Computed values

tetragonal Ba₄SiGe₃N₈ (P4̄, tetragonal) by r2SCAN50 -> strong-absorption onset (α = 10 μm⁻¹) 6.947 eV, optical reflectance for 589 nm light 12.28 %, n at 589 nm 2.079, 589 nm extinction coefficient 0.000, n at 193 nm 2.546, 193 nm extinction coefficient 0.000
(110)-oriented cubic ZnMoZrHf surface (F4̄3m, cubic), 7.0 Å film by HSEsol+SOC -> density of states within about 0.2 eV of the Fermi energy 0.742 states/eV per atom
Al₅RhRu₄, (110) slab, about 9 Å thick ({310} on the underlying cubic axes) by GGA-PBEsol -> WF 4.28 eV
cubic W₃Nb (Fm3̄m, cubic) by rev-vdW-DF2 -> density of states within about 0.4 eV of the Fermi energy 0.424 states/eV per atom
hexagonal AlTi₂ (P6̄2m, hexagonal) by GGA-PBEsol -> density of states within about 0.2 eV of the Fermi energy 0.715 states/eV per atom
Mn2Fe5 (P-1), (100) surface, 8.7 Å film by HSE12s (remark: doubtful: it includes the strain energy of another functional's geometry) -> surface energy σ 1.65 J m⁻²
Pt3Ag2 (R-3m), (10-11) surface, 4.8 Å film by r2SCAN+SOC -> density of states within about 0.2 eV of the Fermi energy 0.852 states/eV per atom
tetragonal Cu₃AuPd₂ (P4/mmm, tetragonal) by r²SCAN -> average volume per atom 13.6 Å^3/atom